When S located at the Σ5 (001) twist grain boundary of fcc Ir (areal solute density 1/0.74 nm⁻²) is calculated with DFT (r2SCAN) (remark: this method missed its lab check), the E_seg at the most favorable segregation site, relative to a substitutional site in bulk Ir (negative if bound) is -1.75 eV.